DFT results

Formula; Space group; Theory; Result
AlGaZr; P6̄m2; DFT (r2SCAN); "mean Zr Bader volume 16.2 Å³; mean Ga Bader volume 25.7 Å³; mean Al Bader volume 11.8 Å³"
Zn₂MoO₇Te; P2₁; DFT (r2SCAN); electronic band gap at the r2SCAN level without SOC 3.82 eV